DFT results

In2MgTe4 (P-42m, no. 111) by MS2 => average electron effective mass 0.15 m_e
GaAuYLi (F-43m, no. 216) by DFT-PBEsol => average electron effective mass 0.59 m_e
Hf3S4Se2 (P3m1, no. 156) by SOGGA11 => average electron effective mass 0.57 m_e
Zn3PbS4 (P-43m, no. 215) by DFT-PBEsol => average electron effective mass 0.32 m_e
Zn2CdBeTe4 (Cm, no. 8) by GLLB-SC => average electron effective mass 0.13 m_e
AuCs5O2Te (P4/mmm, no. 123) by GAM => average electron effective mass 0.55 m_e
CaSiAs2 (I-42d, no. 122) by DFT-HSE06 => average electron effective mass 0.44 m_e
Cd2CaLi2Te4 (C2/m, no. 12) by DFT-HSE06 => average electron effective mass 0.22 m_e